| Formula | Case | Method | Remark | Result |
|---|---|---|---|---|
| AB-type thermal ALD process (A = Ti(CH3)Cl3, B = SiH3Cl) for TiSi2 on Si-terminated TiSi2(111) in the C54 structure | doses: 10 Pa for 2 s then 100 Pa for 10 s, with 5 s purges | a mean-field microkinetic model on r2SCAN+rVV10//rev-vdW-DF2 (worse than guessing on published processes) | this model missed its lab check; the model has no sink for the precursor's carbon, so any that stays limits growth; saturation is unsure, as dense layers rebuild the surface; no growth of TiSi2, with solid SiC favoured; that may be false, as this functional puts deposition too far uphill | net Si growth per cycle (400 °C) 0.00 atoms/nm²; net Ti growth per cycle (400 °C) 0.00 atoms/nm² |
| thermal ALD of WSi2 on the Si-terminated (112) face of WSi2 in its tetragonal structure (W(C6H6)2 pulse then SiH3Cl pulse) | doses: 10 Pa for 2 s then 100 Pa for 10 s, with 5 s purges | a mean-field microkinetic model on rev-vdW-DF2 (worse than guessing on published processes) | this model missed its lab check; the model has no sink for the precursor's carbon, so any that stays limits growth; some by-products' volatility is assumed; saturation is unsure, as dense layers rebuild the surface; no growth of WSi2, with solid SiC favoured; that may be false, as this functional puts deposition too far uphill | net Si growth per cycle (300 °C) 0.00 atoms/nm²; net W growth per cycle (300 °C) 0.00 atoms/nm² |